Simulation summary

r²SCAN+rVV10 run on CdZn3S2Se2 [Amm2, orthorhombic] finished: CBM effective mass = 0.15 m_e
MS-PBEl run on SnHfSi2O7 [C2, monoclinic] finished: CBM effective mass = 1.20 m_e
r²SCAN+D3(BJ)-ATM run on BaPBiO6 [P312] finished: CBM effective mass = 0.51 m_e
mTASK run on Sb2TlO4F [C2/m, monoclinic] finished: CBM effective mass = 0.75 m_e
HISS run on In2Ga4PSb5 [P3m1, trigonal] finished: CBM effective mass = 0.11 m_e
GGA-PBEsol run on Sr2LuSbO6 [C2/m] finished: CBM effective mass = 0.38 m_e
r²SCAN+SOC run on francium lutetium silver iodide (Fr2LuAgI6) [Fm-3m, cubic] finished: CBM effective mass = 0.24 m_e
r²SCAN run on cesium lithium hafnium selenide (Cs2Li2HfSe4) [C222, orthorhombic] finished: CBM effective mass = 0.97 m_e
GGA-PBEsol run on LuSnSbO6 [P312, trigonal] finished: CBM effective mass = 0.32 m_e
HSE run on lanthanum silver telluride (LaAgTe2) [P-42_1m, tetragonal] finished: CBM effective mass = 0.33 m_e
GGA-PBEsol run on Cs2SrMgI2Br4 [I4/mmm, tetragonal] finished: CBM effective mass = 0.29 m_e
r²SCAN run on KRb3SeTe [R3m, rhombohedral] finished: CBM effective mass = 0.33 m_e